DFT results

Crystal, Space group, Method, Result
CoNi, No. 51, DFT-PBEsol, atomic volume 10.4 Å³/atom
Al6Ge5, R-3c, DFT-PBEsol, elastic tensor component C13 38.15 GPa; elastic tensor component C33 162.2 GPa; elastic tensor component C44 36.32 GPa; Hill-averaged Poisson ratio 0.258; polycrystalline longitudinal sound velocity 5.704 km/s; transverse acoustic velocity v_T in polycrystalline form 3.258 km/s